Simulation summary

* bare tungsten(110), reaction Hf(MeCp)2Me(OMe) → Hf(MeCp)2(OMe)* + Me* (Hf(MeCp)2Me(OMe) = methoxo(methyl)bis(methylcyclopentadienyl)hafnium) at a full inhibitor layer of aniline (bound by aniline → C6H6N* + ½ H2; 2.7 per nm²), less one molecule per cell,, 1.48 nm² cell, gas at 10 Pa: transition-state theory on optB88-vdW//r2SCAN+rVV10 (remark: not checked against measurements; a lower path may exist; an unconfirmed saddle; with estimated vibrations) Arrhenius activation energy for reaction from the adsorbed state (250 °C) 0.93 eV, log10 of the rate constant from the adsorbed state in s⁻¹ at 250 °C 0.8, log10 of the site-normalised forward rate (s⁻¹) at 250 °C, reverse step neglected -2.7
* bare ruthenium(0001), reaction Ru(EtCp)2 → C14H17Ru* + H* (by C-H scission; Ru(EtCp)2 = bis(ethylcyclopentadienyl)ruthenium) at a full inhibitor layer of butyltrihydroxysilane (bound by Si(nBu)(OH)3 → SiC4H11O3* + ½ H2; 5.1 per nm²), 1.57 nm² cell, gas at 10 Pa: transition-state theory on r2SCAN+rVV10 (remark: not checked against measurements; from a constrained structure, not a true saddle; with estimated vibrations) Arrhenius activation energy for reaction from the adsorbed state (250 °C) 4.62 eV, lg(A/s⁻¹) for the forward reaction of the adsorbed reactant, T = 250 °C 12.8, log10 of the rate constant from the adsorbed state in s⁻¹ at 250 °C -31.7, log10 γ (γ = reaction probability per collision) at 250 °C -44.3
* OH-terminated amorphous HfO2 (6.7 OH nm⁻²), reaction O-H* + Hf(OiPr)4 → O-Hf(OiPr)3* + iPrOH (Hf(OiPr)4 = tetraisopropoxohafnium), 2.39 nm² cell, gas at 10 Pa: transition-state theory on ωB97M-V//r2SCAN+rVV10 (remark: r2SCAN+rVV10 missed its lab check on sticking probabilities; one patch of a glass that a learned potential made) Arrhenius activation energy for reaction from the adsorbed state (250 °C) 0.81 eV, log10 of the rate constant from the adsorbed state in s⁻¹ at 250 °C 5.0, lg(k_rev/s⁻¹), T = 250 °C 12.0, log10 γ (γ = reaction probability per collision) at 250 °C 0.0
* pristine (100) surface of TiN, reaction Mo(CO)6 → Mo(CO)5* + CO* at a full inhibitor layer of 1,3-dimethylimidazol-2-ylidene (bound by IMe → C5H7N2* + ½ H2; 3.4 per nm²), 1.78 nm² cell, gas at 10 Pa: transition-state theory on optB88-vdW//r2SCAN+rVV10 (remark: not checked against measurements; an unconfirmed saddle; its electronic state is in doubt; the adsorbed precursor is ionized, so this holds only at about one per cell; with estimated vibrations) Arrhenius activation energy for reaction from the adsorbed state (250 °C) 0.54 eV, log10 of the rate constant from the adsorbed state in s⁻¹ at 250 °C 5.4, log10 of the site-normalised forward rate (s⁻¹) at 250 °C, reverse step neglected 1.8